Simulation summary

| formula | space group | case | functional | remark | average outward displacement of the defect's nearest neighbors [Å] | maximum host-atom displacement [Å] |
|---|---|---|---|---|---|---|
| Ti7Al | Fm-3m | neutral Al-on-Ti antisite (next to 2 Al and 10 Ti), 32-atom cell | r2SCAN meta-GGA | - | -0.001 | 0.027 |
| Ca3Al4Sn2 intermetallic | P31m, #157 | neutral Ca-on-Sn antisite (Ca_Sn), 54-atom simulation cell | r2SCAN meta-GGA | - | 0.144 | 0.185 |
| TiV5Sb2 | P-4m2 | neutral Ti-on-V antisite (site 1 of 2), 32-atom cell | r2SCAN meta-GGA | - | 0.017 | 0.074 |
| Al4As2InSb3 | Cm, #8 | neutral Sb-on-As antisite (Sb_As) (site 2 of 2), 30-atom simulation cell | GGA-PBEsol | - | 0.148 | 0.154 |
| vanadium copper germanide (V12CuGe3) | Pmmm, #47 | neutral vanadium vacancy (Vac_V) (site 5 of 5), 32-atom simulation cell | r2SCAN meta-GGA | - | 0.001 | 0.185 |
| nickel aluminum telluride (Ni6AlTe2) | Cm, #8 | neutral Ni-on-Te antisite (Ni_Te) (5-fold site), 36-atom simulation cell | r2SCAN meta-GGA | - | -0.038 | 0.130 |
| tungsten molybdenum carbide (W3MoC4) | P-6m2, #187 | neutral C vacancy (V_C) (next to 3 Mo and 3 W), 32-atom simulation cell | r2SCAN meta-GGA | - | 0.015 | 0.031 |
| Al8As5PSb2 | Pm, #6 | neutral P-on-Sb antisite (P_Sb) (site 1 of 2), 48-atom simulation cell | r2SCAN meta-GGA | - | -0.208 | 0.225 |
| MgPt6Sn intermetallic | P4/mmm, #123 | neutral Mg vacancy (V_Mg), 32-atom simulation cell | r2SCAN meta-GGA | - | -0.045 | 0.055 |
| Mn2FeSn intermetallic | F-43m, #216 | neutral Fe vacancy (V_Fe), 32-atom simulation cell | GGA-PBEsol | doubtful | -0.078 | 0.116 |
| terbium copper silicide (TbCuSi) | P63/mmc, #194 | neutral Tb vacancy (V_Tb), 24-atom simulation cell | GGA-PBEsol | - | -0.026 | 0.060 |
| calcium platinum rhodium germanide (Ca3Pt2Rh2Ge4) | Immm, #71 | neutral Ge vacancy (V_Ge) (3-fold site), 33-atom simulation cell | r2SCAN meta-GGA | - | 0.066 | 0.139 |
| vanadium zinc nitride (V2ZnN) | R-3m, #166 | neutral vanadium-on-Zn antisite, 28-atom simulation cell | r2SCAN meta-GGA | - | -0.029 | 0.033 |
| calcium silver aluminum silicide (CaAg4Al8Si) | P4mm, #99 | neutral Si-on-Ag antisite (Si_Ag) (site 2 of 4), 28-atom simulation cell | r2SCAN meta-GGA | - | -0.007 | 0.070 |
| strontium iron niobate | P21/c, #14 | neutral Sr vacancy (V_Sr), 40-atom simulation cell | GGA-PBEsol | not the ground state | 0.056 | 0.378 |
| Sr3Mg9Zn2 intermetallic | Immm, #71 | neutral Mg-on-Zn antisite (Mg_Zn), 42-atom simulation cell | r2SCAN meta-GGA | - | 0.102 | 0.111 |
| strontium lanthanum silver germanide (SrLaAg2Ge2) | P-3m1, #164 | neutral Sr vacancy (V_Sr), 24-atom simulation cell | r2SCAN meta-GGA | - | -0.004 | 0.074 |
| Ge9Si2Sn3 | P1, #1 | neutral Si vacancy (V_Si) (site 2 of 2), 28-atom simulation cell | r2SCAN meta-GGA | - | -0.394 | 1.379 |
| strontium titanium gallium oxide (Sr2TiGaO6) | Fm-3m, #225 | neutral O vacancy (V_O), 30-atom simulation cell | r2SCAN meta-GGA | - | 0.201 | 0.211 |
| U2Ir2Sn intermetallic | P4/mbm, #127 | neutral Sn vacancy (V_Sn), 30-atom simulation cell | GGA-PBEsol | - | -0.040 | 0.068 |
| Y4SnC2Bi | P-6m2 | neutral Y vacancy (site 1 of 2), 32-atom cell | r2SCAN meta-GGA | - | 0.223 | 0.269 |
| W2MoTe6 | P3m1 | neutral Mo-on-W antisite (site 1 of 2), 36-atom cell | r2SCAN+rVV10 | - | -0.001 | 0.007 |
| IORb3 | P63/mmc, #194 | neutral O vacancy (V_O), 30-atom simulation cell | r2SCAN meta-GGA | - | 0.307 | 0.322 |
| scandium indium gallium nitride (ScIn2Ga3N6) | Cm, #8 | neutral N vacancy (V_N) (site 1 of 6), 36-atom simulation cell | r2SCAN meta-GGA | - | -0.016 | 0.255 |